DFT results

## a-InGaZnO$_{4}$, In atom (bonded to 6 O; 3.32 Å from the defect) at interstitial H (charge +1; as a hydroxyl; nearest metals In at 2.3 Å, Ga at 2.4 Å, In at 2.5 Å, Ga at 2.6 Å and Ga at 2.9 Å)
LAK on r²SCAN geometries results
remark: such values missed their lab check, which had only other elements; a learned potential made the glass
quadrupole coupling C_Q of ¹¹⁵In: 132 MHz